Computed values

| crystal | space group | case | functional | result |
|---|---|---|---|---|
| Al6P5Sb | C2 | (100) surface, 17.7 Å film | HISS | theoretical band gap 1.75 eV |
| HfGeO4 (hafnium germanate) | No. 141 | (100) facet, 10.0 Å film | TASK | ionization energy 7.54 eV |